DFT results

Task: estimate the hybrid DFT (HSE06) result for the (001) Cr2Hf2C3 surface (No. 12) (4.8 Å thick layer) (remark: doubtful).
Answer: work function 3.92 eV

Q: What does SCAN+rVV10 give for the (001) TaVSi surface (No. 62) (7.8 Å thick layer)?
A: The work function is 4.51 eV.

Task: estimate the DFT (r2SCAN) result for the (110) Zr2Ni2In surface (No. 65) (11.3 Å thick layer).
Answer: work function 3.69 eV

Task: estimate the hybrid DFT (HSE06) result for the (110) ScAuAg surface (No. 123) (9.9 Å thick layer).
Answer: work function 4.10 eV

Task: estimate the DFT (r2SCAN) result for the (100) ZrCuGeAs surface (No. 129) (7.4 Å thick layer).
Answer: work function 4.61 eV

Q: What does MS2 give for the (0001) ScAl2Si2 surface (No. 164) (12.3 Å thick layer)?
A: The work function is 4.04 eV.

Task: estimate the DFT (PBEsol) result for a (110) film of Sc5GeS4 (about 12 Å thick ({210} on the underlying cubic axes), with Lu for the outermost Sc).
Answer: work function 2.58 eV

Task: estimate the r2SCAN+SOC result for the (110) MgTi4Rh5 surface (No. 123) (8.8 Å thick layer).
Answer: work function 4.33 eV

Q: What does DFT (PBEsol) give for the (10-10) HfPt2O6 surface (No. 162) (13.5 Å thick layer)?
A: The work function is 5.78 eV.

Q: What does optPBE-vdW give for the (110) Y4AlSe2 surface (No. 63) (7.6 Å thick layer)?
A: The work function is 3.44 eV.

Task: estimate the HISS result for the (001) Ta6Cr5Mn surface (No. 71) (19.4 Å thick layer).
Answer: work function 5.13 eV

Q: What does DFT (PBEsol) give for the (010) TiCoNi4Al4 surface (No. 8) (4.1 Å thick layer)?
A: The work function is 4.76 eV.

Q: What does DFT (PBEsol) give for the (0001) AuAg surface (No. 164) (9.5 Å thick layer) (remark: doubtful)?
A: The work function is 5.08 eV.

Task: estimate the optPBE-vdW result for a thin film exposing the (001) face of RhPt3In (film thickness ca. 8 Å, Miller indices {110} in the underlying tetragonal lattice, Ga substitution at the outermost In positions).
Answer: work function 5.38 eV

Q: What does DFT (LDA) give for the (100) surface of U2Ir2Sn (P4/mbm) (7.6 Å film)?
A: The work function is 3.55 eV.

Q: What does hybrid DFT (HSE06) give for the (100) SrAuIn surface (No. 62) (15.3 Å thick layer)?
A: The work function is 3.75 eV.

Task: estimate the hybrid DFT (HSE06) result for the (100) YTi2Ga2 surface (No. 139) (6.0 Å thick layer).
Answer: work function 3.55 eV

Q: What does MVS give for the (001) surface plane of tellurium (Te) (No. 221) (9.5 Å thick layer)?
A: The work function is 4.54 eV.
When Te (P3121) is measured, the work function is 4.73 eV (approximate, photoelectric threshold).

Q: What does rVV10 give for a sheet of PdNb2S2Se4 (C2/m) (2 layers)?
A: The work function is 5.48 eV.

Q: What does DFT (r2SCAN) give for the (001) Ba8AuIn2 surface (No. 12) (15.1 Å thick layer) (remark: doubtful: the cells may differ in a second way, such as a distortion that only some of them made, so their differences needn't come from the stated change)?
A: The work function is 2.15 eV.

Q: What does hybrid DFT (HSE06) give for the (100) La3Si2C2 surface (No. 139) (9.5 Å thick layer)?
A: The work function is 3.20 eV.

Q: What does DFT (PBEsol) give for the (100) Cs2OsCl5Br surface (No. 107) (3.6 Å thick layer)?
A: The work function is 4.96 eV.

Q: What does HISS give for the (0001) RuRh3 surface (No. 194) (4.3 Å thick layer)?
A: The work function is 5.26 eV.

Task: estimate the mBEEF result for the (10-10) La3ZnAl3Si2 surface (No. 189) (18.7 Å thick layer).
Answer: work function 2.50 eV

Task: estimate the DFT (r2SCAN) result for the (101) V5Ir4Pt surface (No. 123) (10.7 Å thick layer).
Answer: work function 4.29 eV

Q: What does DFT (PBEsol) give for a thin film exposing the (101) face of Rh5Zn (film thickness ~10 Å, {331}-oriented with respect to the parent cubic axes, Co in place of the outermost Rh)?
A: The work function is 4.50 eV.

Q: What does DFT (r2SCAN) give for the (001) Mn2VS4 surface (No. 12) (10.4 Å thick layer)?
A: The work function is 5.24 eV.

Task: estimate the DFT (PBEsol) result for the (11-20) CaLa2P surface (No. 166) (6.0 Å thick layer).
Answer: work function 2.73 eV

Q: What does hybrid DFT (HSE06) give for the (110) TiRu2Pt2Al3 surface (No. 99) (6.5 Å thick layer)?
A: The work function is 4.71 eV.

Task: estimate the DFT (PBEsol) result for the (11-20) Ca4PdAu2Ag surface (No. 166) (7.6 Å thick layer).
Answer: work function 2.99 eV

Q: What does DFT (PBEsol) give for the (001) YNiAu surface (No. 14) (3.4 Å thick layer)?
A: The work function is 3.61 eV.

Q: What does hybrid DFT (HSE06) give for a thin film exposing the (110) face of ThAu2In (thickness ≈ 12 Å, Ag substituted for the outermost Au)?
A: The work function is 3.88 eV.